DFT results

| crystal | symmetry | experiment | theory | calculated direct band gap [eV] |
|---|---|---|---|---|
| Cs<sub>3</sub>BrI<sub>2</sub> | #123 | - | GW (G0W0@PBEsol) | 5.967 |
| Bi<sub>2</sub>Te<sub>3</sub> | #166 | smallest direct gap 0.18 eV | PBE0@PBE | 0.978 |